{"formula": "SrLa2Cu6", "sg": "P6/mmm", "xc": "r2SCAN, with independent particles", "k_film(365 nm)": 2.32, "film RI at 365 nm": 1.88}